When gaseous AlMe(OH) (name: hydroxo(methyl)aluminium) is calculated with binary-encounter-Bethe (BEB) theory on G0W0 levels//ωB97X-D3(BJ) (remark: not checked against measurements), the Maxwellian-averaged ionization rate coefficient at an electron temperature of 2 eV is 4.7e-16 m³/s, the Maxwellian-averaged ionization rate coefficient at an electron temperature of 3 eV is 2.8e-15 m³/s, the Maxwellian-averaged ionization rate coefficient at an electron temperature of 5 eV is 1.5e-14 m³/s and the Maxwellian-averaged ionization rate coefficient at an electron temperature of 10 eV is 6.7e-14 m³/s. We ran HSE06 on a V_O–2H complex near the Al<sub>2</sub>O<sub>3</sub>/GaN(0001) interface (Ga-face (0001) GaN/a-Al<sub>2</sub>O<sub>3</sub> interface 1, 4.8 Å into the Al<sub>2</sub>O<sub>3</sub>) (remark: one site in one model; the passivant doesn't stay bonded at the defect) and found that its integrated spin density in charge state +4 is 0.00 μB. When an intermediate of the gas-phase ligand exchange Mo(CH3)3F3 + Al(CH3)3 → Mo(CH3)4F2 + Al(CH3)2F (singlet, with both the old and the new bonds) is calculated with ωB97X-D3(BJ), the S − S(separated reactants) at 298 K and 1 bar is -200.1 J/(mol K) and the overall charge on the first reactant's atoms by Hirshfeld (stockholder) partitioning is 0.06 e. When a single Nb adatom at an A step (with a square microfacet) of Ru(0001) is calculated with PBEsol (remark: the same calculation in r2SCAN+rVV10 missed its lab check on metal adatoms), the energy change on adsorbing a free atom at the step's foot (negative if bound) is -8.586 eV. When Al,Gd-codoped polar orthorhombic (Pca2_1) Hf<sub>0.5</sub>Zr<sub>0.5</sub>O<sub>2</sub> with Al on 3.12% and Gd on 3.12% of the cation sites and compensating vacancies on 1.56% of the O sites (zero pressure, one Hf<sub>15</sub>Zr<sub>15</sub>AlGdO<sub>63</sub> SQS) is calculated with r²SCAN+rVV10 (remark: not checked against measurements; 4f levels left out), the computed electronic band gap (counting any defect levels) is 4.13 eV. When Hf<sub>Zr</sub>-H<sub>i</sub> in monoclinic zirconium(IV) oxide (net charge -1 e) is calculated with r2SCAN, the q<sub>Bader</sub>(O) averaged over 2 atoms 4.1 Å from the defect center is -1.30 e and the QTAIM charge of a single Zr atom 4.3 Å away from the defect centre is 2.65 e. When Bi migration by the vacancy mechanism in MoP (P-6m2) (on P's site, paired with a vacancy of P) is calculated with optB86b-vdW on r²SCAN geometries (remark: not checked against measurements; activation energies built on it missed their lab check), the activation energy for migration within the (001) plane is 2.52 eV, the E<sub>m</sub> (3D), upper bound is 3.66 eV and the highest transition-state energy among the impurity hops, referenced to the ground-state impurity–vacancy complex is 2.52 eV. We ran r2SCAN on an O atom (bonded to 3 Ga; to 3 Ga and 1 Zn without the defect; 2.64 Å from the defect) at interstitial H (charge +1; as a hydroxyl; nearest metals Ga at 2.3 Å, Ga at 2.5 Å, Zn at 2.6 Å, Ga at 2.6 Å and Zn at 3.1 Å) in amorphous Ga-Zn oxide (Ga:Zn = 5:1) (remark: such values missed their lab check; a learned potential made the glass) and found that its oxygen-17 quadrupolar coupling C_Q is 3.69 MHz and its asymmetry η<sub>Q</sub> of the quadrupole coupling tensor is 0.61. We ran r2SCAN on a vacant O site near the interface of the HfO<sub>2</sub>/SiO<sub>2</sub> stack on the (110) face of Si (in amorphous SiO<sub>2</sub>, 1.2 Å from interface 1 with the upper Si(110) face, site coordinated by 2 Si) (remark: one site in one model; one charge is only metastable; the defect moves or rebonds away from this site; the same calculation in HSE06 missed its lab check) and found that its (+2/0) charge transition level above the Si VBM is -0.69 eV and its (0/-1) charge transition level above the Si VBM is 1.21 eV. We ran r2SCAN on Nb<sub>Ti</sub> in titanium(IV) carbide (Fm-3m, #225) (remark: not checked against measurements) and found that its heat of solution of niobium (references: bulk Nb and bulk Ti) is 0.28 eV. When a surface O atom (bonded to 4 Hf; 2.7 Å below the adsorbate-free surface's top heavy atom) beside reacted XeF2 (split into Xe (on Hf) and 2 × F (on Hf)) on clean m-HfO<sub>2</sub>(001) (at a coverage of 0.95/nm²) is calculated with r²SCAN ΔSCF on r²SCAN+rVV10 geometries (remark: its lab check passed, but had no case like this; the surface is metastable, as it has a lower form; other products may be lower), the O 1s core ionization energy (relative to the vacuum level of the surface with no adsorbate, calibrated using one experimental peak) is 536.11 eV, the O 1s chemical shift referenced to the substrate's own O 1s line is 0.06 eV, the initial-state term of ΔE<sub>B</sub>(O 1s) relative to the substrate line is 0.06 eV and the relaxation contribution to the O 1s chemical shift with respect to the substrate peak is 0.00 eV. We ran r²SCAN+rVV10 on rescaled rev-vdW-DF2 geometries on outward fluorine transport at the (100)-oriented copper surface (the most weakly bound atom of an adsorbed layer of 5.1 F atoms/nm² (3 per cell), with the others left on the surface, from its most stable site 2.15 to 4.3 Å deep to that on the surface) (remark: not checked against measurements; metastable, as a structure with another adatom moved lies lower; a lower route may have been missed; a lower minimum on the inner side makes the barrier from there higher; the saddle leads to a state with another adatom moved) and found that its overall electronic energy barrier (w/o ZPVE) is 0.23 eV. When the dissociation of adsorbed SiH<sub>4</sub> into adsorbed SiH<sub>3</sub> and H on the Cl-covered, Si-terminated Mo<sub>3</sub>Si(110) surface (8.9 Cl nm⁻²) (slab area 1.35 × 10⁻¹⁴ cm² per cell) is calculated with optB88-vdW//rev-vdW-DF2 (remark: the same calculation in rev-vdW-DF2 missed its lab check on clean surfaces' barriers; the layer rearranges into a higher form than its reference, and a lower one may exist; it binds differently on the clean surface), the transition-state energy relative to that on the clean surface, both referenced to the gas phase is 2.21 eV. When hydrogen abstraction from NH<sub>3</sub>* by acac*, yielding NH<sub>2</sub>* and Hacac*, on Rh(100) (Hacac: acetylacetone (enol), acac: acetylacetonate) is calculated with harmonic transition-state theory on optB88-vdW//rev-vdW-DF2 (remark: the same calculation in rev-vdW-DF2 missed its lab check on barriers), the lg(k<sub>f</sub>/s⁻¹) at 200 °C, site-normalised, unit coverages is 3.9, the lg(k<sub>f</sub>/s⁻¹) at 300 °C, site-normalised, unit coverages is 5.1, the lg(k<sub>f</sub>/s⁻¹) at 400 °C, site-normalised, unit coverages is 6.0 and the log10 of the reverse rate constant in s⁻¹ at 300 °C, per site at unit coverages is 5.5. We ran r²SCAN+rVV10 on the reaction H2O(g) + H* → OH* + H2(g) (exchange with a surface group; the molecule's H atom bonds to the surface group's H atom, and the rest of the molecule stays on the surface) at a surface Al atom on otherwise uncovered AlN(11-20) (simulation box cross-sectional area: 1.07 nm2) (remark: the saddle may be that of another motion) and found that its ZPE correction to the activation energy relative to the adsorbed state is -0.18 eV and its zero-point vibrational energy (ZPVE) correction to the transition state energy with respect to the isolated reactants is -0.06 eV. We ran r²SCAN+rVV10 with HSE06 band edges on Pd<sub>i</sub> in hexagonal cadmium(II) selenide (remark: a lower state may be missing; a further charge may be stable) and found that its lowest charge state that is stable is 0.00 e. When one HCl molecule in amorphous SiO<sub>2</sub> structure of typical density obtained via bond-switching moves is calculated with rev-vdW-DF2 on r²SCAN+rVV10 geometries (remark: not checked against measurements; the glass is a bond-switching model), the solution energy E<sub>sol</sub> at the lowest-energy site (gas-phase reference, negative = bound, median over 5 simulation cells) is -0.39 eV. When Pb<sub>Y</sub> in trigonal yttrium oxide fluoride (each chemical potential set to the energy per atom of the pure element) is calculated with r²SCAN with HSE06 band edges (remark: not checked against measurements), the formation energy with the Fermi level at midgap is 7.25 eV and the preferred defect charge q with the electron chemical potential at mid-gap is -1 e. We ran HSE06 on an O vacancy whose neighbors include 2 N in place of 2 O, near the interface of a-Al<sub>2</sub>O<sub>3</sub> on a-SiO<sub>2</sub> (distance from interface 1 into the amorphous Al<sub>2</sub>O<sub>3</sub>: 0.6 Å) (remark: one site in one model; a metastable level; the glass itself may hold the carrier; a nearby site is lower; a lower state of another sort isn't counted; includes a wider rearrangement of the stack; this method missed its lab check) and found that its thermodynamic transition level ε(+1/0) relative to the valence band maximum of amorphous Al<sub>2</sub>O<sub>3</sub> is 0.55 eV. When an O atom (bonded to 3 In and 1 Ga at 1.85 to 2.43 Å) in a-In–Ga–Zn–O with cation ratio In:Ga:Zn = 3:2:1 (non-defective cell, melt-quench realization 6) is calculated with LAK on r²SCAN geometries (remark: such values missed their lab check; a learned potential made the glass), the oxygen-17 quadrupolar coupling C_Q is -2.69 MHz. When amorphous Nb<sub>2</sub>O<sub>5</sub> with one added Mg atom (q = +2, cell-to-cell mean) is calculated with HSE06 on r²SCAN geometries (remark: not checked against measurements; a learned potential made the glass), the barrier to diffuse 10 Å from its lowest-energy site is 1.50 eV. We ran r²SCAN molecular dynamics on one impact of a neutral 25 eV Ar atom on Si(100)-(2×1), with one H on each dimer atom, after adding 5.1 HCl per nm² (incident along the normal, aimed at a point 0.1 Å from the highest Si atom, on a line that passes 1.65 Å from Cl 1.1 Å above the top and 0.10 Å from Si at the top, slab at 0 K, depths below the host's highest atom, negative above it) (remark: one trajectory, not a mean) and found that its kinetic energy of the target slab 1.2 fs into the simulation is 0.00 eV, its kinetic energy of the target slab 7.1 fs into the simulation is 0.00 eV, its kinetic energy of the target slab 13 fs into the simulation is 0.01 eV, its kinetic energy of the target slab 19 fs into the simulation is 0.24 eV, its kinetic energy of the target slab 26.9 fs into the simulation is 2.93 eV and its kinetic energy of the target slab 31.5 fs into the simulation is 7.00 eV. We ran PBEsol on Nb_6 cluster on the clean α-Al<sub>2</sub>O<sub>3</sub>(0001) surface (unreacted with the surface) (remark: the same calculation in r2SCAN+rVV10 missed its lab check; the flat form isn't level) and found that its heaped or upright minus flat-lying energy difference is -0.17 eV. When O-deficient site (V_O) with 2 H added, close to the a-HfO<sub>2</sub>/a-Al<sub>2</sub>O<sub>3</sub> interface (distance from interface 1 into the amorphous Al<sub>2</sub>O<sub>3</sub>: 0.1 Å) is calculated with r2SCAN (remark: one site in one model; a nearby site is lower; a lower state of another sort isn't counted; the same calculation in HSE06 missed its lab check), the thermodynamic transition level ε(+2/0) relative to the valence band maximum of amorphous HfO<sub>2</sub> is 2.72 eV.